Computed values

Crystal; Symmetry; Case; Theory; Formation energy before geometry optimization [eV]; Change in total magnetic moment [Bohr magnetons]
Pd2Si (dipalladium silicide); No. 62; neutral Pd vacancy, 4c site (0.14, 0.25, 0.57), under Pd-rich conditions; r2SCAN; 2.07; 0.0